## amorphous Ga-Zn-O with Ga:Zn = 1:5, O atom (neighbours Ga at 1.92 Å (which has 5 O), Zn at 1.95 Å (4 O), Zn at 2.02 Å (4 O), Zn at 2.15 Å (5 O)), quenched sample no. 1, free of defects, convolved with a 1 eV broadening function, energies calibrated on the observed peak of ZnO
r2SCAN with half a core hole results
remark: such values missed their lab check; a learned potential made the glass
O K-edge onset energy (σ = 0.25 Mb): 532.26 eV
normalized first moment of the O K-edge XAS spectrum over 528–548 eV: 538.73 eV
location of the 1st of 2 maxima in the O K-edge absorption cross-section: 535.6 eV
energy of the 2nd of 2 maxima in the oxygen K-edge X-ray absorption spectrum: 540.9 eV

## clean rutile TiO₂ (110) surface, ordered monolayer of the phosphonic acid C11H26NO3P (R-PO(OH)2 → RPO3H* + H*, R = 11-aminoundecyl, H* on a surface anion), molecular coverage 5.23 nm⁻², 2 per periodic cell
optB88-vdW on rev-vdW-DF2 geometries results
remark: this kind of calculation missed its lab check; sensitive to the slab's thickness; such changes were mostly too negative; not every molecule is bonded to the surface; protons moved, so the layer isn't quite the equation's product
work function change upon coating (vacuum level shift, no band bending): -1.17 eV

## HfZrO₄ (space group Pc), hafnium-site magnesium complexed with interstitial hydrogen, total spin moment of 1 μB in the 0 charge state and 0 μB in the -1 charge state, with a metastable structure in the 0 charge state
HISS results
remark: one charge is never the lowest (negative U); such values missed their lab check
Franck–Condon shift dFC in charge state 0, from the geometry of charge state -1: 1.25 eV
Huang–Rhys factor in charge state 0, starting from the geometry of charge state -1: 35
effective phonon energy at charge 0, 0/-1 configuration coordinate: 30 meV
Franck–Condon shift dFC in charge state -1, from the geometry of charge state 0: 1.91 eV
Huang–Rhys factor in charge state -1, starting from the geometry of charge state 0: 54
effective phonon energy at charge -1, 0/-1 configuration coordinate: 32 meV

## a shorted capacitor of wurtzite Al0.67Sc0.33N (0001) between V-ended VN(111) electrodes, 8 cation planes thick, ordered alloy with zigzag chains of the rarer cation, rock-salt VN strained to fit the film, abrupt single-domain model
self-consistent HSE06 on r2SCAN+rVV10 geometries results
remark: not checked against measurements; an electrode reconstructed; a hybrid is unreliable in the metal
out-of-plane electric field E_film (negative if opposed to the polarization P): 4.7 MV/cm

## amorphous In-Zn oxide (In:Zn = 2:1), O atom (bonded to 3 In and 2 Zn; to 3 In and 1 Zn without the defect; 3.93 Å from the defect) at an O vacancy (charge +2; the missing O was bonded to 2 In and 2 Zn; nearest metals Zn at 2.0 Å, In at 2.2 Å, Zn at 2.3 Å, In at 2.4 Å and In at 3.6 Å)
LAK on r2SCAN geometries results
remark: such values missed their lab check; a learned potential made the glass; includes a lasting rearrangement of the glass
C_Q(¹⁷O): -1.57 MHz

## amorphous indium gallium zinc oxide with an atomic ratio of In:Ga:Zn = 1:4:1, Zn atom (bonded to 4 O at 1.92 to 2.08 Å), undefected host, quenched structure no. 6
r2SCAN with semicore states results
remark: such values missed their lab check; a learned potential made the glass
nuclear quadrupole coupling constant C_Q of ⁶⁷Zn: -24.0 MHz

## fluorinated monoclinic HfO2(-111), with 18.3 F per nm², C atom (bonded to H, N and 2 C; one of 2 alike) of intact adsorbed SiH3(NiPr2), coverage 0.76 per nm²
HSE06 ΔSCF on r2SCAN+rVV10 geometries results
remark: not checked against measurements; the surface is metastable, as it has a lower form; a bond of the surface opens
core-level C 1s binding-energy shift (relative to C bonded to H, N and 2 C in gaseous SiH3(NiPr2)): 0.01 eV

## the gas-phase reaction TaCl4(NHtBu) → TaCl4(NH2) + Me2C=CH2
ωB97M-V//PBE0-D3(BJ) results
remark: not checked against measurements
G(products) − G(reactants) at 298 K and 1 bar: 8 kJ mol⁻¹
G(products) − G(reactants) at 500 K and 1 bar: -30 kJ mol⁻¹

## heavily germanium-doped BAs (F-43m, 2.3×10²¹ dopant atoms/cm³ on 6.25% of the boron sites), periodically repeated neutral dopants, lattice constants fixed at the undoped r2SCAN values, no SOC
LAK on r2SCAN geometries results
remark: the same calculation in HSE06 missed its lab check
conduction-electron optical mass m_opt: 0.418 m_0
bare free-carrier plasmon energy: 2.74 eV

## the reactant complex of the gas-phase oxidative addition Rh(EtCp) + HBr → RhH(EtCp)Br, triplet
ωB97X-D3(BJ) results
r(Br–H) of the scissile bond: 1.43 angstrom
Mayer bond order of the Br–H bond broken in the reaction: 0.94
r(Rh–Br) for the bond made in the reaction: 2.51 angstrom
Mayer bond order of the new Rh–Br bond made by the reaction: 0.43
r(Rh–H) for the bond made in the reaction: 3.24 angstrom
Mayer bond order of the new Rh–H bond made by the reaction: 0.00

## sulfur-doped c-BN (F-43m) (S on 6.25% of N sites, 5.3×10²¹ S atoms per cm³), periodically repeated neutral dopants, lattice constants fixed at the undoped r2SCAN values, no SOC
HSE06 on r2SCAN geometries results
remark: not checked against measurements
E(lowest split CBM level, doped) − E_CBM(undoped): -0.757 eV
Bloch spectral weight of the lowest-lying level of the split CB edge: 32 %
ΔE of the second-lowest split CBM level (doped minus undoped): -0.443 eV
spectral weight (split conduction band edge, 2nd-lowest level): 66 %

## gas-phase ion-pair formation e⁻ + SbH(NEtMe)2 → Sb(NEtMe)2⁺ + H⁻ + e⁻
B2GP-PLYP-D3(BJ)//ωB97X-D3(BJ) results
remark: not checked against measurements
reaction threshold energy from thermochemistry at 0 K: 7.88 eV

## NbB₂ (space group P6/mmm), vacancy-mediated migration of germanium, substituting for Nb, as a complex with a vacant Nb site
r2SCAN results
remark: not checked against measurements; the ideal crystal is unstable in this method
impurity–vacancy binding energy (positive if attractive): 0.27 eV

## AlN (P63mc) with S on 1.39% of the N sites (6.7×10²⁰ cm⁻³), periodic array of neutral dopants, at the undoped r2SCAN lattice, site symmetry m, no spin-orbit coupling
TASK on r2SCAN geometries results
remark: not checked against measurements; one dopant per cell can't show mixed charge states
number of free carriers per dopant atom in the host bands: 0.00

## B1 MgO, magnesium-site gallium complexed with magnesium-site lithium, charge +1, spin 1/2, about Cs symmetry, nucleus: O with 5 Mg at 2.06 to 2.10 Å and 1 Li at 2.10 Å, 2.98 Å from the atom with the most spin, mean of 2 alike
HSE06 results
remark: HSE06, which gave the structure, may spread the hole too far
p-orbital spin population in the atom's PAW sphere: 0.048 electrons

## α-Al2O3 (space group R-3c), C on O's site next to Hf on Al's site, charge 0, spin 1/2, about C1 symmetry, nucleus: Al with 5 O at 1.87 to 2.06 Å and 1 C at 1.91 Å, 1.91 Å from the atom with the most spin
HSE06 results
²⁷Al quadrupolar coupling constant: -13.6 MHz
asymmetry of the EFG tensor: 0.21
spin-up minus spin-down electron count in the atom's Voronoi cell: 0.005 electrons
local s-channel spin population (PAW-sphere projection): -0.004 electrons
p-orbital spin population in the atom's PAW sphere: -0.004 electrons
d contribution to the site's PAW-sphere spin magnetisation: 0.003 electrons

## SiO₂ on the {0001} faces of 4H-SiC, C atom (bonded to 3 Si at 1.84 to 1.90 Å and 1 Sb at 2.14 Å; bonded to the added Sb; 1.4 Å into the 4H-SiC from the interface at the Si face (0001) of 4H-SiC) at a Si dangling bond (backed by three C) with Sb in place of the Si (charge 0; 0.3 Å into the 4H-SiC from the interface at the Si face (0001) of 4H-SiC) in a stack
HSE06 ΔSCF results
remark: atoms' shifts narrowly missed their lab check; one small model of the interface
ΔEB(C 1s) relative to the same atom in the defect-free system: -0.14 eV

## gas-phase dissociation TiH(iPr)3⁺ (rearranged) → TiH(iPr)2 + iPr⁺
ωB97M-V//ωB97X-D3(BJ) results
remark: not checked against measurements
D(0 K): 3.92 eV

## a single Ta adatom on Cu(111) under 3% of biaxial tension
transition-state theory on RPBE with r2SCAN+rVV10's prefactor results
remark: not checked against measurements; only a scale, as the barrier is under 3 kT
per-path rate constant for hopping in the lowest-barrier direction at 25 °C: 1.9e+11 s⁻¹
per-path rate constant for hopping in the lowest-barrier direction at 100 °C: 3.2e+11 s⁻¹
per-path rate constant for hopping in the lowest-barrier direction at 250 °C: 5.6e+11 s⁻¹
per-path rate constant for hopping in the lowest-barrier direction at 400 °C: 7.6e+11 s⁻¹

## unmodified molybdenum (110), ordered monolayer of the alcohol C4H10O (R-OH → RO* + ½ H2, R = butyl), molecular coverage 3.58 nm⁻², 1 per periodic cell
rev-vdW-DF2 results
remark: this kind of calculation missed its lab check; such changes were mostly too negative
WF shift vs. uncoated substrate: -1.68 eV

## hexagonal La₂O₃ (space group P3̄m1), lanthanum-site hafnium complexed with interstitial hydrogen, +2 charge state, on the oxygen site with 4 lanthanum neighbors between 2.37 and 2.45 Å
r2SCAN results
remark: such values missed their lab check
O 1s XPS binding energy shift from the pristine host (initial-state approximation, one atom 0.5 Å away from the defect center): 0.85 eV
O 1s XPS binding energy shift from the pristine host (initial-state approximation, one atom 2.5 Å away from the defect center): 1.46 eV
mean initial-state O 1s binding energy shift of 2 atoms at 2.7 Å from the defect centre, relative to the pristine crystal: 0.57 eV
O 1s XPS binding energy shift from the pristine host (initial-state approximation, one atom 3.1 Å away from the defect center): -0.04 eV
O 1s XPS binding energy shift from the pristine host (initial-state approximation, one atom 3.2 Å away from the defect center): 0.51 eV
O 1s XPS binding energy shift from the pristine host (initial-state approximation, one atom 3.3 Å away from the defect center): 0.54 eV

## non-crystalline In₂O₃, O atom (bonded to 4 In at 2.13 to 2.28 Å) (the higher in coupling of 2 such), undefected host, quenched structure no. 7
r2SCAN with semicore states results
remark: such values missed their lab check; a learned potential made the glass
C_Q(¹⁷O): 1.32 MHz

## clean Y₂O₃(111), bixbyite (D5_3) structure, ligand transfer O* + SO2Cl2 → O-SO2Cl* + Cl*, which hands Cl to a top Y atom (originally bonded to 5 O), 1.94 nm² surface cell
ωB97M-V//r2SCAN+rVV10 results
remark: not checked against measurements; a barrierless path may exist; a higher saddle may lie on the way; the saddle covers only a later part of the step
activation energy from the adsorbed state: 0.37 eV
ΔETS (relative to the separated reactants): -0.67 eV
overall barrier height, max(Ej − Ei) for state j after state i: 0.37 eV

## amorphous HfO₂/monolayer MoS₂ stack, O atom (bonded to 1 H at 0.97 Å and 2 Hf at 2.10 to 2.19 Å; bonded to the added H; 1.0 Å into the amorphous HfO2 from the interface) at Cl on S's site with added H (charge +2; 0.6 Å into the monolayer MoS2 from the interface) in a stack
r2SCAN ΔSCF on HSE06+D3(BJ) geometries results
remark: atoms' shifts narrowly missed their lab check; one small model of the interface
ΔEB(O 1s) relative to the same atom in the defect-free system: 2.67 eV